First-principles data

compound	space group	case	functional	remark	result
InP	F-43m	Frank partial of interstitial type, Burgers vector 1/3⟨111⟩, line along ⟨110⟩, fault plane (111), lowest core structure found, dipole array with cores 21 Å apart	DFT (r2SCAN)	not checked against measurements; the cell has little or no gap, so it may not be converged	mean core energy of the In and P cores for a core radius of one Burgers vector 0.679 eV/Å; total energy per unit length of dislocation line, E_core + E_el + E_SF, In/P core average 0.855 eV/Å
boron monoarsenide	F-43m	Frank partial bounding an extrinsic stacking fault, Burgers vector b = 1/3⟨111⟩, dislocation line ∥ ⟨110⟩, stacking fault plane (111), most stable core found, periodic dipole array, core–core distance 17 Å	DFT (r2SCAN)	not checked against measurements; the cell has little or no gap, so it may not be converged	mean core energy of the As and B cores for a core radius of one Burgers vector 1.484 eV/Å; total energy per unit length of dislocation line, E_core + E_el + E_SF, As/B core average 1.911 eV/Å
elemental silver	Fm-3m	1/2⟨110⟩ pure edge dislocation, slip vector 1/2⟨110⟩ on (111), line sense along ⟨112⟩, dipole configuration with 25 Å between the two cores	DFT-PBEsol	not checked against measurements; includes a splitting whose width the cell sets	core energy for a core radius of one Burgers vector 0.046 eV/Å
gold	Fm-3m	1/2⟨110⟩ pure edge dislocation, slip vector 1/2⟨110⟩ on (111), line sense along ⟨112⟩, dipole configuration with 26 Å between the two cores	DFT-PBEsol	not checked against measurements; the shear moduli aren't converged; includes a splitting whose width the cell sets	core energy for a core radius of one Burgers vector 0.044 eV/Å
Ge	Fd-3m	perfect 60° dislocation, Burgers vector 1/2⟨110⟩, line along ⟨110⟩, glide plane (111), core structure: shuffle set, reconstructed, split or spread over 6 Å, dipole array with cores 18 Å apart	DFT (r2SCAN)	not checked against measurements; the cell has little or no gap, so it may not be converged; a split core, whose energy depends on the cell; depends a little on where the elastic correction puts the line	core energy for a core radius of one Burgers vector 0.245 eV/Å
InAs	F-43m	Frank partial of vacancy type, Burgers vector 1/3⟨111⟩, line along ⟨110⟩, fault plane (111), lowest core structure found, dipole array with cores 16 Å apart	DFT (r2SCAN)	not checked against measurements; the cell has little or no gap, so it may not be converged; a split core, whose energy depends on the cell	mean core energy of the As and In cores for a core radius of one Burgers vector 0.578 eV/Å; total energy per unit length of dislocation line, E_core + E_el + E_SF, As/In core average 0.699 eV/Å
gallium(III) arsenide	F-43m	vacancy Frank partial, Burgers vector 1/3⟨111⟩, line along ⟨110⟩, fault plane (111), core structure: 5/7 ring, with every atom fourfold, dipole array with cores 17 Å apart	DFT (r2SCAN)	not checked against measurements; the cell has little or no gap, so it may not be converged	mean core energy of the As and Ga cores for a core radius of one Burgers vector 0.841 eV/Å; total energy per unit length of dislocation line, E_core + E_el + E_SF, As/Ga core average 1.097 eV/Å